Calculated properties

compound; space group; theory; formation energy [eV/atom]; experimental value
antifluorite K2O; Fm-3m, No. 225; DFT-PBE; -1.02; formation enthalpy -363 kJ/mol (cubic)
Sr2Si5N8; Pmn21; OFR2; -1.26; -